First-principles data

With r²SCAN ΔSCF on r²SCAN+rVV10 geometries, we obtain for an N atom (in C6H18HfN3; bonded to 2 C and Hf; one of 3 alike) of the adsorbed product of the step N-H* + Hf(NMe2)4 → N-Hf(NMe2)3* + HNMe2 on NH2/H-terminated AlN(10-10) (one NH2 on each top-layer Al, one H on each top-layer N) (1.08 nm⁻² coverage) (remark: not checked against measurements; the product may have lower forms) a N 1s binding energy shift relative to N bonded to 2 C and one Hf in gas-phase TDMAH of -1.56 eV, a N 1s BE shift due to initial-state effects, relative to N with bonds to 2 C and Hf in Hf(NMe2)4 vapor of -0.63 eV and a N 1s BE shift, final-state part (ref. N bonded to 2 C and Hf in TDMAH gas) of -0.93 eV.
Calculations on an S atom (in CH3O3S; bonded to 3 O and C) of the adsorbed product of the step OH* + MeSO3H → O3SMe* + H2O on hydroxyl-terminated hexagonal La2O3(0001) with a surface OH density of 10.0 nm⁻² (0.83 nm⁻² coverage) with r²SCAN ΔSCF on r²SCAN+rVV10 geometries (remark: not checked against measurements; one of several forms of this termination; the surface is metastable, as it has a lower form; the product may have lower forms) yield an initial-state part of the S 2p3/2 shift (relative to S bonded to 3 O and C in gaseous MeSO3H) of -0.91 eV.
With r2SCAN, we obtain for a Ga atom (bonded to 4 O; 3.20 Å from the defect) at an O vacancy holding one H (charge -1; as H on metal; the missing O was bonded to 1 Ga and 3 Zn; nearest metals Ga at 1.6 Å, Zn at 1.6 Å, Ga at 2.0 Å, Ga at 3.2 Å and Ga at 3.3 Å) in amorphous indium gallium zinc oxide with an atomic ratio of In:Ga:Zn = 1:3:2 (remark: not checked against measurements; a learned potential made the glass; it may ionize in a larger cell; metals trap two of the electrons, and in HSE06 such forms are almost never as stable as charge +1; without the cell's charged background, about 0.2 eV higher per unit of positive charge; with the core hole its sign may differ) an initial-state Ga 1s binding energy relative to the average for gallium in the defect-free film of -0.17 eV and an initial-state chemical shift of the Ga 1s XPS binding energy from the same atom's defect-free value of -0.04 eV.
Calculations on the second intermediate in the aqueous cleavage of the Si-C bond of SiF3-CH3 (a cluster model of a low-k organosilicate) by OH⁻ (4 further explicit waters, etchant at 1 mol/L, associative path; at this point: adduct) with ωB97M-V/SMD//B3LYP-D4 yield a Wiberg bond index of the Si–C bond to the leaving group of 0.72, an IAO atomic charge at the Si centre of 1.86 e and an IAO partial charge of the leaving carbon atom of -0.92 e.
Calculations on a regular Ga-O bond near the interface of Al2O3 on Ga-terminated GaAs(001) (0.6 Å into the amorphous Al2O3 from interface 1, the upper cation-terminated (001) face of GaAs against Al2O3, total charge 0, reaction: Ga-O + H2 → Ga-H + H-O) with r2SCAN (remark: one path at one site in one model; not checked against measurements) yield an activation barrier in the forward direction of 0.91 eV, a back-reaction barrier, Eb,rev of 0.42 eV and a ΔE = E_final − E_initial of 0.50 eV.
Calculations on Fe incorporated on the Hf sublattice (Fe_Hf) in baddeleyite-type HfO2 (charge -2, spin 2, about C1 symmetry, nucleus: Fe with 6 O at 2.09 to 2.32 Å, part of the defect and with the most spin) with DD-PBE0 on HSE06 geometries yield a spin density integrated over the atom's Voronoi cell of 3.726 electrons.
Calculations on the product complex that precedes separation into MoO(CH3)F3 and SiF(OSiH3)3 in the vapor-phase MoOF4 + Si(CH3)(OSiH3)3 reaction (singlet; second reactant: a molecular model of a methyl; surface modeled: a low-k organosilicate) with PBE0-D3(BJ)//ωB97X-D3(BJ) (remark: not checked against measurements) yield an enthalpy minus the summed enthalpies of the isolated reactants, all at 298 K of -54.6 kJ/mol.
With PBEsol + Boltzmann transport with a constant mean free path, we obtain for Nb5Pd4As4 in I4/m, No. 87 (structure optimized with r2SCAN) (remark: the same calculation in r2SCAN missed its lab check) a 295 K Hall concentration (unsigned, from the mean Hall coefficient) of 2.26 ×10²² cm⁻³ and a carrier Hall mobility normalised to a mean free path of 1 nm at 295 K of 1.09 cm² V⁻¹ s⁻¹.
With ωB97M-V//ωB97X-D3(BJ), we obtain for the gas-phase dissociative ionization e⁻ + MoO(OMe) → Mo(OMe)⁺ + O + 2 e⁻ (remark: not checked against measurements) a reaction threshold energy from thermochemistry at 0 K of 13.71 eV.
Calculations on Nb grown pseudomorphically on the clean (100) surface of cubic TaN with r²SCAN+rVV10 (remark: this method missed its lab check on wetting; depends on the slab's thickness, as the crystal is unstable; a soft, vacancy-free slab, unlike the real crystal; the slab's layers can slide, which moves energies by 0.2 eV) yield an incremental formation energy per atom of layer 1 vs. unstrained bulk metal (negative values indicate wetting) of 0.32 eV, a formation energy per atom of monolayer 2 relative to the unstrained bulk metal of 0.01 eV, a Δγ = (EML/sub − E_sub − N E_bulk)/A of 0.53 J/m² and an Eb(1 ML) = (E_slab + N E_atom − EML/slab)/N of 6.44 eV.
Calculations on gaseous nBu (name: butyl radical) with B2GP-PLYP-D3(BJ)//ωB97X-D3(BJ) (remark: not checked against measurements) yield a VIE of 8.26 eV and an adiabatic IE with rearrangement upon ionization of 7.04 eV.
With HSE06, we obtain for Ir incorporated on the Ga sublattice (Ir_Ga) in InGaZnO4 in P2/m, No. 10 (no cation disorder, net spin moment per supercell 1 μB in charge state +3 and 0 μB in charge state +2) a total mass-weighted distortion ΔQ (+3/+2) of 2.06 amu^½ Å and a largest atom displacement on changing charge state, +3/+2 of 0.08 Å.
Calculations on interstitial C in W in Im-3m (in the lowest form on its migration path) with r2SCAN (remark: the same calculation in PBEsol missed its lab check) yield a relaxation volume of 8.3 Å³.
Calculations on the reaction O-H* + Ru(EtCp)(dmpd) → O-Ru(EtCp)* + Hdmpd (Ru(EtCp)(dmpd) = (2,4-dimethylpentadienyl)(ethylcyclopentadienyl)ruthenium) on methyl-functionalized amorphous SiO2 (model of SiOCH) with 2.8 Si-CH3/nm² and 1.4 OH/nm² (slab cell with a surface area of 1.45 nm²) with optB88-vdW//r²SCAN+rVV10 (remark: r2SCAN+rVV10 missed its lab check on barriers; one patch of a glass that a learned potential made; the saddle may be that of another motion; the slab may have a lower form) yield an activation barrier from the adsorbed state of 1.31 eV and a transition-state energy referenced to the reactants at infinite separation of 0.12 eV.
With r²SCAN ΔSCF on r²SCAN+rVV10 geometries, we obtain for a C atom (bonded to H, 2 C and Mg; one of 4 alike) of intact adsorbed MgCp2 on bare Cu(111) slab (1.14 nm⁻² coverage) (remark: not checked against measurements; partly dissociated, with a bond stretched by over 18%; at best metastable, as a reacted form is lower) a core-level C 1s binding-energy shift (relative to C bonded to H, 2 C and Mg in gaseous MgCp2, after adding the adsorbate-free surface's work function) of -1.05 eV, an initial-state part of the C 1s shift (relative to C bonded to H, 2 C and Mg in gaseous MgCp2, after adding the adsorbate-free surface's work function) of 1.05 eV and a final-state (screening) part of the C 1s shift (relative to C bonded to H, 2 C and Mg in gaseous MgCp2, after adding the adsorbate-free surface's work function) of -2.10 eV.
With B3LYP-D4/C-PCM with no outer waters, we obtain for Al(H2P2O7)(H2O)5⁺ (aq) (octahedral, singlet, ligand bound by 1 phosphoryl O, protonated at phosphoryl O ×2; ligand, in any protonation state: pyrophosphate) an O–H bond length of the H with the most positive partial charge of 0.973 Å, a zero-point vibrational energy of 478.6 kJ/mol and a coordination number of the Al center of 6.
With TASK, we obtain for N vacancy close to the Si(001)/Si3N4 interface (2.4 Å from interface 1 in a-Si3N4, coordinated by 3 Si) (remark: one site in one model; one charge is only metastable; the same calculation in HSE06 missed its lab check) a (0/-1) charge transition level above the Si VBM of -0.20 eV.
With TASK on r²SCAN+rVV10 geometries, we obtain for a shorted capacitor of monoclinic (P21/c) HfO2 (001) between Si-ended CoSi2(001) electrodes (8 cation planes thick, clamped to the polar phase's lattice, twofold axis a along the polar phase's long axis, fluorite-type CoSi2 strained to fit the film, abrupt single-domain model) (remark: the same calculation in HSE06 missed its lab check; the electrode is strained by up to 5.6%) an average electron Schottky barrier of the top and bottom interfaces of 1.29 eV and an EF − E_VBM (mean of both interfaces) of 4.17 eV.
Calculations on Ti incorporated on the W sublattice (Ti_W) in WO3 in P21/c, No. 14 with HSE06 (remark: this charge state isn't settled) yield a nearest-neighbour Ti–O distance, charge state +2 of 1.76 Å, an off-center displacement of Ti (charge state +2) of 0.63 Å, a nearest-neighbour Ti–O distance, charge state +1 of 1.77 Å, an off-center displacement of Ti (charge state +1) of 0.48 Å, a nearest-neighbour Ti–O distance, charge state -2 of 1.74 Å and an off-center displacement of Ti (charge state -2) of 0.07 Å.
Calculations on Rh_6/MgO(100) (clean surface) (without surface reaction) with HSE06+D3(BJ)//r²SCAN+rVV10 (remark: the same calculation in r2SCAN+rVV10 missed its lab check; the program warned about an electronic state) yield an energy of the heaped or upright form less the flat-lying form of -1.53 eV.
Calculations on gaseous SiF3(OEt) (name: ethoxytrifluorosilane) with ωB97X-D3(BJ) yield a distance from the silicon centre to a ligand fluorine atom of 1.580 Å, a R_Si–O of 1.600 Å, a smallest angle between two Si–F bonds at the same Si atom of 107 degrees, a max. bond angle F-Si-F of 109 degrees, a minimum bond angle θ(F–Si–O) of 109 degrees and a largest fluorine–silicon–oxygen bond angle of 112 degrees.
With LAK, we obtain for a C vacancy in a stack of monoclinic HfO2(001) between TaC(001) electrodes (6-fold Ta-coordinated site in the electrode, 4.4 Å from interface 1, 7.5×10¹³ cm⁻²) (remark: one site in one model; not checked against measurements) a formation energy at the electrode's Fermi level (against graphite) of 0.13 eV.
With r2SCAN, we obtain for an O atom (neighbours Ga at 1.98 Å (which has 5 O), Ga at 2.04 Å (5 O), Zn at 2.11 Å (4 O), In at 2.15 Å (5 O); 2.53 Å from the defect) at an O vacancy holding one H (charge +1; as H on metal; the missing O was bonded to 1 In, 1 Ga and 1 Zn; nearest metals Zn at 1.7 Å, In at 2.1 Å, Ga at 2.5 Å, Ga at 3.0 Å and Zn at 3.6 Å) in amorphous indium gallium zinc oxide with an atomic ratio of In:Ga:Zn = 2:1:1 (remark: not checked against measurements; a learned potential made the glass; includes a lasting rearrangement of the glass; without the cell's charged background, about 0.2 eV higher per unit of positive charge; with the core hole its sign may differ) an initial-state O 1s binding energy relative to the average for oxygen in the defect-free film of 0.37 eV and an initial-state chemical shift of the O 1s XPS binding energy from the same atom's defect-free value of 0.90 eV.
Calculations on the SiO(a) → O(a) + Si(a) dissociation step on the Si-terminated (112) facet of tetragonal MoSi2 with rev-vdW-DF2 (remark: this method missed its lab check) yield a transition-state energy relative to the gas-phase reactant of -1.61 eV.
Calculations on a 4-atom Al cluster on Ru(0001), with a full layer of H in fcc hollows (lowest form found, unreacted with the surface) with PBEsol (remark: the same calculation in r2SCAN+rVV10 missed its lab check; a larger cell may hold a lower, longer shape; rests on an intact structure that is metastable against reacting with the surface) yield an energy gain per atom on clustering of isolated adatoms (positive if clustering is favorable) of 0.51 eV, an E_(N−1) + E1 − EN (adsorbed clusters and isolated adatom) of 0.53 eV, an E/atom above the bulk metal of 0.20 eV and an average binding energy per atom of the supported cluster, free-atom reference (positive = bound) of 3.61 eV.
With r²SCAN on r²SCAN+rVV10 geometries, we obtain for an O atom (bonded to C and Sn; one of 4 alike) of gaseous tetrakis(tert-butoxo)tin (Sn(OtBu)4) (isolated molecular species) an O Bader charge (ground state) of -1.17 e and a Q_Bader of O (final state, incl. core-hole charge) of -0.70 e.
With HSE06, we obtain for diffusion of the F_O-v_O complex in beta-Ga2O3 in C2/m, No. 12 (path: the lowest for long-range travel along one line, charge +1) (remark: a rival form or path lies close; not checked against measurements) a lowest principal value of the migration dipole tensor, P_saddle − ⟨P_ground⟩ with the ground state averaged over its orientations (positive when it dilates the lattice) of -5.5 eV, an intermediate principal value of the saddle-point elastic dipole tensor relative to the orientation-averaged ground state (positive = expansive) of 5.8 eV and a maximum eigenvalue of the elastic dipole difference P_saddle − ⟨Pgs⟩, with ⟨ ⟩ the average over orientations (positive = expansive) of 18.7 eV.
With ωB97M(2)//PBE0-D3(BJ), we obtain for the gas-phase reaction SiH3F → SiH2 + HF a ΔH_rxn at 298 K of 350.3 kJ/mol.
Calculations on gaseous SOF3 (name: trifluorooxosulfur) with binary-encounter-Bethe (BEB) theory on Hartree-Fock orbitals with an ωB97M-V threshold (remark: not checked against measurements) yield a 12 eV total electron ionisation (EI) cross-section of 0.0105 Å², a 15 eV total electron ionisation (EI) cross-section of 0.0980 Å², a 20 eV total electron ionisation (EI) cross-section of 0.541 Å², a 30 eV total electron ionisation (EI) cross-section of 2.32 Å², a 50 eV total electron ionisation (EI) cross-section of 4.60 Å² and a 70 eV total electron ionisation (EI) cross-section of 5.65 Å².
Calculations on interstitial W (W_i) in 4H-SiC (total magnetic moment 1 μB for q = +1 and 0 μB for q = 0) with DD-r²SCAN (remark: such barriers missed their lab check, and real ones can be far lower) yield a classical electron trapping barrier from configuration-coordinate potential energy curves, defect charge +1 before capture of 0.90 eV, a Marcus barrier for electron capture in charge state +1 of 0.48 eV and a Marcus barrier for hole capture in charge state 0 of 1.66 eV.
With r²SCAN on r²SCAN+rVV10 geometries, we obtain for a C atom (in C4H4S; bonded to H and 2 C, and to Co of the surface; C-C 1.41 to 1.45 Å, C-surface Co 2.06 Å) of reacted thiophene (rearranged) on bare Co(0001) slab (1.19 nm⁻² coverage) (remark: other products may be lower) a C Bader charge (ground state) of -0.11 e, a Q_Bader of C (final state, incl. core-hole charge) of -1.24 e and an extra electrons in the adsorbate's Bader volumes with the core hole relative to the ground state (overestimate of charge transfer) of 0.88.
Calculations on the Σ75 (7-51)[11-2] symmetric tilt grain boundary in CsCl-type RhAl with RPBE (remark: not checked against measurements) yield a σGB (grain boundary energy) of 1.396 J/m².